Computed values

Within PET-MAD-S 1.6 (machine-learned potential), cubic IrRu7 (Fm-3m) is found to have a polycrystalline P-wave velocity of 5.899 km s⁻¹, a polycrystalline transverse sound velocity of 3.434 km s⁻¹ and a Debye temperature (elastic) of 474.3 K.